Computed values

With r2SCAN+rVV10, we obtain for BaBi3 (Pm-3m) an E_form of -0.56 eV per atom.
Calculations on GeSe (R-3m) with r2SCAN+D4 yield an E_form of -0.24 eV per atom. Experimentally, GeSe (Pnma) has a formation enthalpy of -50.3 kJ/mol, or -0.26066 eV/atom (298.15 K).
With r2SCAN meta-GGA, we obtain for ZnAl4ON4 (P6_3mc) an E_form of -1.65 eV per atom.
With r2SCAN meta-GGA, we obtain for MnNiSn (F-43m) an E_form of -0.20 eV per atom.
With r2SCAN meta-GGA, we obtain for Cs2Rh2AlAs2Te2 (P-4m2) an E_form of -0.80 eV per atom.
Calculations on PtTe (R-3m) with r2SCAN meta-GGA yield an E_form of -0.34 eV per atom.
With r2SCAN+rVV10, we obtain for BiSb2As (Cm) an E_form of 0.02 eV per atom.
Calculations on Mg4AuGaSi (P4/mmm) with r2SCAN meta-GGA yield an E_form of -0.24 eV per atom.